C on Si's site near the interface of nitrided SiO2 on 4H-SiC(11-20), 0.9 Å into the 4H-SiC from interface 2, at a site bonded to 1 C + 2 N + 1 O by HSE06 (remark: one site in one model; this method missed its lab check) => isotropic C-13 hyperfine coupling of the atom with the most spin at charge state -1 249.6 MHz